{"formula": "Sr5CaAg6", "sg": "No. 71", "xc": "r2SCAN meta-GGA", "imaginary part of the interband dielectric function at 0.5 eV": 10, "imaginary part of the interband dielectric function at 0.75 eV": 3.5, "imaginary part of the interband dielectric function at 1 eV": 3.0, "imaginary part of the interband dielectric function at 1.25 eV": 3.0, "imaginary part of the interband dielectric function at 1.5 eV": 3.9, "imaginary part of the interband dielectric function at 2 eV": 8.3}
{"formula": "Sr3Pd2Ag9", "sg": "No. 71", "xc": "r2SCAN meta-GGA", "imaginary part of the interband dielectric function at 3 eV": 6.6, "imaginary part of the interband dielectric function at 5 eV": 3.4}
{"formula": "La3Ga4Al7", "sg": "No. 12", "xc": "r2SCAN meta-GGA", "imaginary part of the interband dielectric function at 3 eV": 18, "imaginary part of the interband dielectric function at 5 eV": 6.5}
{"formula": "Hf2Co2Al", "sg": "No. 71", "xc": "r2SCAN meta-GGA", "imaginary part of the interband dielectric function at 0.5 eV": 68, "imaginary part of the interband dielectric function at 0.75 eV": 41, "imaginary part of the interband dielectric function at 1 eV": 36, "imaginary part of the interband dielectric function at 1.25 eV": 27, "imaginary part of the interband dielectric function at 1.5 eV": 24, "imaginary part of the interband dielectric function at 2 eV": 24}